DFT (r2SCAN) predicts that TmPtGa (No. 62) has a single-crystal elastic constant C11 of 161 GPa, a single-crystal elastic constant C12 of 92.9 GPa, a single-crystal elastic constant C13 of 95.8 GPa, a single-crystal elastic constant C22 of 219 GPa, a single-crystal elastic constant C23 of 117 GPa and a single-crystal elastic constant C33 of 200 GPa.